rev-vdW-DF2//r2SCAN+rVV10 run on (111)B-oriented GaAs with a clean 2×2 surface, neutral Ge atom on Ga's site, 1.66 nm² surface cell (remark: r2SCAN+rVV10 missed its lab check; a structure isn't fully relaxed; includes a rearrangement of the surface) finished: segregation energy from the sixth to the fourth atomic layer, negative if favourable = -0.12 eV